SCAN+rVV10 gives RhFe2Ti in F-43m a magnetic moment of 1.23 μB/atom. HSE06 predicts that the (001) Pd4Mn surface in I4/m (3.9 Å film) (remark: not the ground state) has a magnetic moment of 1.04 μB/atom. HISS gives a thin (100)-oriented layer of FeGe2 (about 9 Å thick) a magnetic moment of 0.78 μB/atom. PBEsol predicts that the (010) surface of RhNiCu2 in C2/m (6.4 Å film) has a magnetic moment of 0.26 μB/atom. PBEsol predicts that a thin (101)-oriented layer of Zn2RuTi3 (about 9 Å thick ({310} on the underlying cubic axes), with Nb for the outermost Ti) has a magnetic moment of 0.10 μB/atom. PBEsol predicts that the (10-10) CoRu5 surface in R32 (5.3 Å film) (remark: doubtful) has a magnetic moment of 0.06 μB/atom. r²SCAN gives the (11-20) surface of RuCoNi2 in R-3m (7.6 Å film) a magnetic moment of 1.01 μB/atom. PBEsol gives the (11-20) FeOsBaO6 surface in P312 (7.6 Å film) a magnetic moment of 0.52 μB/atom. HSE06 predicts that BiMnO4 in Cmmm has a magnetic moment of 0.61 μB/atom. r²SCAN gives the (11-20) surface of Co3Al4 in R3m (4.1 Å film) a magnetic moment of 0.77 μB/atom. AM05 gives ordered NpAs0.5P0.5 in P4/mmm a magnetic moment of 1.90 μB/atom. vdW-DF-cx gives the (11-20) NiCo3Rh2 surface in P3m1 (3.9 Å film) a magnetic moment of 1.21 μB/atom.